First-principles data

SrPdMnGe2 (I-4m2) by LDA -> N(E) within ~0.4 eV of EF 0.628 states/eV per atom, spin polarization near EF 5.08 %, highest spin moment of any atom 3.073 Bohr magnetons
V6WMo (P4/mmm) by r²SCAN+SOC -> N(E) within ~0.4 eV of EF 1.356 states/eV per atom
BaHOBr (010) surface (Pnma), film thickness 6.5 Å by PBEsol+D3 -> CBM depth below vacuum 1.6 eV
CdMg3Zn2Te6 (Cm) by SevenNet-l3i5+D3(BJ) (machine-learned potential) -> bulk modulus B 42 GPa
Cd2Ir2Al3Sn (Cm) by PET-MAD-S 1.6 (machine-learned potential) -> cell volume per atom 18 Å³/atom
Ta2WMoC4 (P3m1) by SG4 -> N(E) within ~0.2 eV of EF 0.417 states/eV per atom
La3Pd2Sn4 (C2/m) by r2SCAN -> heat of formation -0.9 eV atom⁻¹
Ti4C3Bi (11-20) surface (R-3m), film thickness 6.3 Å by HSE06 (remark: doubtful: it includes the strain energy of another functional's geometry) -> E_surf 2.4 J m-2
Mg2PdBi (P4/mmm), Ag_{Mg}, on 1 of 16 sublattice sites by r2SCAN -> unit-cell edge length a 3.302 angstrom, c-axis length 7.683 angstrom, average nearest-neighbor distance at the 5-coordinate dopant site 2.862 angstrom, change in cell volume per atom -0.582 %
CuAlSeTe (Cc), (010) surface, 4.1 Å film by r2SCAN -> ionization potential 6.0 eV
BaPbHgO2Br2 (Cm) by r²SCAN+rVV10 -> electron effective mass 0.77 m₀
Cr3Pd7 (100) surface (C2/m), film thickness 13.5 Å by r²SCAN+rVV10 (remark: not the ground state) -> net magnetization 1.1 μ_B/atom
WNi2 (10-10) surface (P6/mmm), film thickness 14.0 Å by HISS -> calculated band gap Eg 0.0 eV
RaMnTeO6 (P312), neutral Ra_{i}, cell size N_atoms = 27 by HSE06 -> calculated largest energy gap near the Fermi level 2.222 eV, calculated E_LUMO − E_HOMO 0.298 eV, total spin moment per cell 7 Bohr magnetons, highest spin moment of any atom 2.507 Bohr magnetons
CuAgAs2O4 (P1) by MACE-MPA-0 (machine-learned potential) -> modulus of rigidity (Hill average) 13.99 GPa, Young's modulus (Voigt–Reuss–Hill average) 36.05 GPa, maximum zone-centre vibrational frequency of the computational cell 700.7 cm-1, energy of mixing ΔE_mix (reference states: CuAsO2 and AgAsO2, both in space group C2) 31.25 meV per atom, Poisson's ratio νH in the Hill approximation 0.288, longitudinal wave speed cL in a polycrystal 3.156 km s⁻¹
CaPdSeO6 (P312) by MACE-MPA-0 (machine-learned potential) -> single-crystal elastic constant C44 36.14 GPa, Poisson's ratio νH in the Hill approximation 0.289, longitudinal wave speed cL in a polycrystal 5.982 km s⁻¹, polycrystalline shear wave velocity 3.260 km s⁻¹, Debye temperature from elastic constants 464.1 K
Ca4Au5Si3 (Cm), neutral V_{Si} (site 1 of 3), 36-atom simulation cell, with respect to the elemental phases by HSE06 (remark: doubtful: it includes the strain energy of another functional's geometry) -> energy of formation 1.4 eV
Ta3VPd4 (I4mm) by PBEsol -> cell volume per atom 16 Å³/atom
CaRh2Al2 (P4/nmm) by MGGAC -> N(E) within ~0.4 eV of EF 0.362 states/eV per atom
SrMoO3 (Imma) by PBEsol -> unit-cell edge length a 5.585 angstrom, cell parameter along the b axis 7.898 angstrom, c-axis length 5.586 angstrom, mass density 6.243 g/cm3, average distance from each atom to its closest neighbor 2.131 angstrom, mean nearest-neighbour (NN) distance of molybdenum for a coordination number of 6 1.975 angstrom; vs measured: SrMoO3 (cubic perovskite, Pm-3m): density 6.127 g/cm³ (theoretical density)
TaNbN2 (100) surface (Imm2), film thickness 4.3 Å by PBEsol -> E_surf 3.8 J m-2
CaMgIn (100) surface (Pnma), film thickness 7.7 Å by PBEsol -> work function φ 3.1 eV
hexagonal WC (P-6m2), Pb substituting for W, 1 in 18 by PBEsol -> N(E) within ~0.4 eV of EF 0.200 states/eV per atom
SrAgBi (11-20) surface (R-3m), film thickness 10.0 Å by PBEsol -> work function φ 3.6 eV